Li₆TeO₆ (R3̄), (0001) plane strained biaxially by +1.2% by DFT (PBE) → (0001) out-of-plane strain -0.996 %
WN (P63mc), +3% biaxial strain in the (0001) plane by r2SCAN meta-GGA → (0001) out-of-plane strain -2.163 %
Ga5AlP6 (P3m1), -0.5% biaxial strain in the (0001) plane by DFT (PBE) → (0001) out-of-plane strain 0.183 %
CdMg3S3Te (P3m1), +1% biaxial strain in the (0001) plane by r2SCAN meta-GGA → (0001) out-of-plane strain -0.877 %
WNbS₂Se₂ (P3m1), (0001) plane strained biaxially by -3% by PBE+D3(BJ) → (0001) out-of-plane strain 1.125 %
SnGe (R3m), (0001) plane strained biaxially by +0.8% by DFT (PBEsol) → (0001) out-of-plane strain -0.470 %
PtTe (R3̄m), (0001) plane strained biaxially by +2% by PBE+D3(BJ) → (0001) out-of-plane strain -2.436 %
Ni₃Pb₂S₂ (R3̄m), (0001) plane strained biaxially by +3% by r2SCAN meta-GGA → (0001) out-of-plane strain -2.223 %
BaCd₂P₂ (P3̄m1), (0001) plane strained biaxially by +0.8% by DFT (PBE) → (0001) out-of-plane strain -0.512 %
Ti2VS4Se2 (P3m1), -3% biaxial strain in the (0001) plane by PBE+D3(BJ) → (0001) out-of-plane strain 2.329 %
MgZn3Se4 (P3m1), +4.5% biaxial strain in the (0001) plane by DFT (PBE) → (0001) out-of-plane strain -2.721 %
Hf₂S₂TeSe (P3m1), (0001) plane strained biaxially by +2.4% by PBE+D3(BJ) → (0001) out-of-plane strain -1.058 %
In₄AlP₃As₂ (R3m), (0001) plane strained biaxially by -1.6% by DFT (PBE) → (0001) out-of-plane strain 0.881 %
Mg3Ag4In (R-3m), +0.5% biaxial strain in the (0001) plane by r2SCAN meta-GGA → (0001) out-of-plane strain -0.226 %
Na₃LiS₄ (P3m1), (0001) plane strained biaxially by -2% by DFT (PBEsol) → (0001) out-of-plane strain 0.838 %
Hf₂Zr₅N₇ (R3̄m), (0001) plane strained biaxially by -1.5% by DFT (PBE) → (0001) out-of-plane strain 1.293 %